First-principles data

compound, symmetry, theory, result
rhodium copper tin silicide (Rh6Cu3Sn2Si), "Immm, no. 71", PET-OMat-S (machine-learned potential), shear modulus (Hill average) 66.46 GPa; Young's modulus (Hill average) 178.2 GPa; highest zone-centre vibration of the computed cell 308.1 cm⁻¹; energy of mixing from Rh2CuSi and Rh2CuSn in the Fm-3m structure -4.130 meV/atom; Poisson's ratio (Hill average) 0.341; longitudinal speed of sound in a polycrystal 5.137 km/s
Ta3W4Mo intermetallic, "Pmm2, no. 25", EAM (force field), shear modulus (Hill average) 104.3 GPa; Young's modulus (Hill average) 272.9 GPa; Poisson's ratio (Hill average) 0.308; longitudinal speed of sound in a polycrystal 4.753 km/s; transverse speed of sound in a polycrystal 2.502 km/s; elastic Debye temperature 323.1 K
Sb3AsS2Se4, "Cm, no. 8", rVV10, shear modulus (Hill average) 21.81 GPa; Young's modulus (Hill average) 53.90 GPa; highest zone-centre vibration of the computed cell 216.2 cm⁻¹; Poisson's ratio (Hill average) 0.236
CaPd2PGe, "I4mm, no. 107", MACE-MPA-0 (machine-learned potential), shear modulus (Hill average) 29.82 GPa; Young's modulus (Hill average) 80.41 GPa; elastic constant C11 134.2 GPa; elastic constant C12 45.48 GPa; elastic constant C13 77.40 GPa; elastic constant C33 132.9 GPa